r2SCAN+rVV10 gives CsCdGa3Sn4Te4 (P-3m1) an E_f of -0.35 eV/atom.
DFT (r2SCAN) gives Fe6WTa6(20-25) surface (R-3m) a vacuum work function of 4.29 eV.
RPBE predicts that Tl13Sb5O2(001) surface (P-1) (remark: relaxed again to a c axis 13% longer than its try's) has a hydrogen adsorption energy calculated with the RPBE functional of 0.63 eV, a RPBE-calculated adsorption energy E_ads for OH of 0.47 eV and a ΔE_H* − ΔE_OH* from RPBE of 0.16 eV.
DFT (r2SCAN) predicts that orthorhombic perovskite sodium tantalum oxide (Pnma) has a theoretical Eg (direct) of 3.23 eV. In experiments on NaTaO3 (Pnma), the band gap is 4.0 eV (perovskite, powder, solid-state synthesis at 850 °C).
DFT (r2SCAN) predicts that the (001) surface of BaCo3O6 (Cmcm) has a molecular H2 adsorption energy (DFT, r2SCAN) of -0.22 eV.
DFT (r2SCAN) predicts that Bi3Ca2Ba6AsSe2 (C2) has a calculated density of 5.44 g cm⁻³, a ΔE vs. competing phases of 61 meV per atom and an atomisation energy per atom of 3.73 eV/atom.
DFT (r2SCAN) gives CuAl2-type iron hemiboride(111) surface a surface formation energy of 2.84 J m⁻².
DFT (PBEsol) gives Al3Pd (Cmcm) an E_f of -0.48 eV/atom.
r2SCAN+rVV10 predicts that a neutral missing tellurium atom (VTe) in Zn2Mg9As4Te5 (R-3m) has a vacancy-induced change in total magnetic moment of 0.00 μB.
r2SCAN+rVV10 predicts that Mo2SnO8 (P-31c) has a V/N of 14.8 Å³/atom.
DFT (r2SCAN) gives Ba3NTe (Cmcm) a calculated density of 5.07 g cm⁻³, a ΔE vs. competing phases of 76 meV per atom, an atomisation energy per atom of 3.77 eV/atom and a DOS(EF) of 0.30 per eV per atom.
DFT (r2SCAN) predicts that the (20-21) surface of LiLa3SiS7 (P63) has a surface formation energy of 0.71 J m⁻².
r2SCAN0 predicts that HgCa16Ba7Br48 (P31m) has a calculated density of 3.55 g cm⁻³ and a ΔE vs. competing phases of 34 meV per atom.
DFT (r2SCAN) gives MoNb4S4(110) surface (I4/m) a surface formation energy of 0.81 J m⁻².
DFT (r2SCAN) gives SiO2 (Im-3m) an E_f of -3.00 eV/atom. Experiment gives SiO2 (α-quartz) a formation enthalpy of -910.7 kJ/mol (298 K, assessed for consistency with phase equilibria).
hybrid DFT (HSE06) gives Mg2Yb4Sb2S3 (P-3m1) a theoretical E_gap of 0.66 eV.
r2SCAN+U gives VPbO4 (Pnnm) a magnetic moment of 0.00 Bohr magnetons per atom.
HSE06, on the structure from r2SCAN, of the electrons alone, at long wavelengths predicts that CrGaSiO5 (Pnma) has a refractive index of 1.822 and a birefringence of 0.086.
DFT (r2SCAN) gives a dilute Ag dopant in NbHf3C4 (Pm-3m) an E_sol(Ag_C) of 4.50 eV, an enthalpy of solution of Ag substituting for C at the solubility limit of 4.50 eV and a volume change per Ag atom substituting for C of 15.3 Å^3.
DFT (r2SCAN) gives the (111) surface of Sr20Ge11 (Amm2) a surface formation energy of 0.58 J m⁻².
DFT (r2SCAN) predicts that Al8ZnPt4Ni6Ti (P-6m2) has a magnetic moment of 0.00 Bohr magnetons per atom.
HSE06+D3 predicts that Cd5H2F12 (C2/m) has a magnetic moment of 0.00 Bohr magnetons per atom.
hybrid DFT (HSE06) predicts that PaSr2N3 (C2/m) has a theoretical Eg (direct) of 2.44 eV and a theoretical Eg (with SOC) of 2.19 eV.
RPBE gives ZnSc11N12 (Cmmm) (slab: large) (remark: −1.64 eV on another face) a DFT-RPBE ΔΔE_ads(H − Cl) of -1.25 eV.
r2SCAN, against HSE06's band edges gives a silicon dopant on a phosphorus site (SiP) in silver indium pyrophosphate (P2_1/c) a deepest defect level measured from the nearest band edge of 1.86 eV, an acceptor ionisation energy (EA − EV) of 1.86 eV, a classical carrier capture barrier ΔEb of 0.60 eV and an acceptor-related emission peak energy of 1.59 eV.
DFT (r2SCAN) gives NiZr3O (Cmcm) a bulk modulus B0 of 162 GPa.
DFT (r2SCAN) predicts that Hf2CsTe3 (P-6m2) has a bulk modulus B0 of 41 GPa.
DFT (r2SCAN) predicts that AlTi4O2(20-21) surface (P6_3/mmc) has a vacuum work function of 3.64 eV.
DFT (r2SCAN) gives Th2CsTeSe2(01-12) surface (P-3m1) a surface formation energy of 0.39 J m⁻².
DFT (r2SCAN) gives Co3NiGe6Te6 (R-3) a modulus of elasticity in shear of 60 GPa and an E-modulus of 146 GPa.
DFT (r2SCAN) gives Sn4AgPd3 (P6_3/mmc) a modulus of elasticity in shear of 26 GPa and an E-modulus of 73 GPa.
r2SCAN+rVV10 gives InBa2As2F (I-42d) an E_f of -1.77 eV/atom.